First-principles data

Formula  Case  Method  Remark  Result
tetragonal PbTiO$_3$(001) thin film (space group P4mm) with iridium (001) top and bottom electrodes shorted together  17 cation planes thick, ending in PbO, fcc Ir strained to fit the film, abrupt single-domain model  RPBE on r²SCAN+rVV10 geometries  not checked against measurements  E$_⊥$ in the film (normal to the film plane, negative if opposing P) 0.5 MV/cm
isolated neutral B–Y atom pair  energies in the center-of-mass system, collision at zero impact parameter, lowest state found  scalar-relativistic Hartree-Fock  not checked against measurements  distance of closest approach at 1 eV 1.753 Å; distance of closest approach at 3 eV 1.624 Å; distance of closest approach at 10 eV 1.327 Å; distance of closest approach at 30 eV 1.065 Å; distance of closest approach at 100 eV 0.810 Å; distance of closest approach at 300 eV 0.578 Å
gas-phase formation of SiHClI₂ and AlHCl₂ from SiH₂I₂ and AlCl₃ via ligand exchange  -  CCSD(T)//ωB97X-D3(BJ)  not checked against measurements; its basis overbinds saddles with such heavy atoms, so the barrier is probably too low  ΔH‡ (298 K, singlet path, vs. separated reactants) 67.3 kJ mol⁻¹
isolated Cu adatom on Ta(110) whose top layer contains Al at a fraction of 1/4  -  transition-state theory on r²SCAN+rVV10  not checked against measurements; the added element's arrangement is assumed  jump rate per path along the easiest diffusion direction at 25 °C 1700 s⁻¹; jump rate per path along the easiest diffusion direction at 100 °C 110000 s⁻¹; jump rate per path along the easiest diffusion direction at 250 °C 1.3e+07 s⁻¹; jump rate per path along the easiest diffusion direction at 400 °C 1.8e+08 s⁻¹
reaction Ti(CH3CH(CH3)O)4(g) + 3/2 [Al(N(CH3)2)3]2(g) → Al3Ti(s) + 4 CH3C(CH3)O(g) + 9 CH3NCH2(g) + 13/2 H2(g)  -  optB88-vdW//rev-vdW-DF2  this method missed its lab check, putting depositions too far uphill  E$_{elec}$(products) − E$_{elec}$(reactants) 22.43 eV; reaction free energy at 200 °C with each gas at 1 bar 7.35 eV; reaction free energy at 300 °C with each gas at 1 bar 4.71 eV; reaction free energy at 400 °C with each gas at 1 bar 2.06 eV
Pca2_1 Hf$_{0.5}$Zr$_{0.5}$O$_2$ (101) slab in vacuum (8 cation layers)  polar c axis, alternating Hf/Zr planes, F⁻ and H⁺ added to the positive and negative faces respectively, 1 of each per 37 Å² surface cell  r²SCAN+rVV10  not checked against measurements  average bond distance in metal layer 7 counting from the positively polarised surface 2.134 Å; average bond distance in metal layer 8 counting from the positively polarised surface 2.071 Å
gaseous [InCl2Br]2  -  PBE0-D3(BJ)  -  molecular dipole 0.00 D; HOMO energy level -8.96 eV; calculated HOMO/LUMO gap, ΔE$_H$-L 5.94 eV; ZPVE 17.8 kJ mol⁻¹; standard entropy S° at 298 K 528 J/(mol K); harmonic wavenumber of the strongest infrared band 263 cm⁻¹
BH2Cl adsorbed on Co(0001)  -  RPBE//rev-vdW-DF2  the same calculation in rev-vdW-DF2 missed its lab check on binding energies  adsorption Gibbs free energy ΔG$_{ads}$(T, p) at T = 200 °C and p = 10 Pa, harmonic approximation 0.13 eV; adsorption Gibbs free energy ΔG$_{ads}$(T, p) at T = 300 °C and p = 10 Pa, harmonic approximation 0.39 eV; adsorption Gibbs free energy ΔG$_{ads}$(T, p) at T = 400 °C and p = 10 Pa, harmonic approximation 0.64 eV
bare (111) face of copper  SiH2I2 adsorbed on a full inhibitor layer of aniline (bound by aniline → C6H6N* + ½ H2; 5.4 per nm²), lateral cell area: 1.48 nm²  optB88-vdW//r²SCAN+rVV10  not checked against measurements  adsorption energy of the intact molecule, negative when bound -0.44 eV
gas-phase dissociation Ni(EtCp)F⁺ → NiF + EtCp⁺  -  ωB97M-V//ωB97X-D3(BJ)  not checked against measurements; spin-contaminated; a ground state's spin is unsure  dissociation energy at 0 K 3.21 eV
an isolated pair of neutral K and Pd atoms  lowest electronic state found, classical scattering by the repulsive part of the potential, by centre-of-mass energy  scalar-relativistic CCSD(T)  not checked against measurements  diffusion cross section at 100 eV 3.91 Å²; diffusion cross section at 300 eV 2.43 Å²; diffusion cross section at 1000 eV 1.33 Å²; diffusion cross section at 3000 eV 0.657 Å²
elementary step Ta(NH)Cl$_3$* → Ta(HCl)NCl$_2$* on the N termination of ε-TaN(10$\bar{1}$1)  -  rev-vdW-DF2  this method puts whole depositions too far uphill  reaction energy for separately adsorbed reactants and products 1.59 eV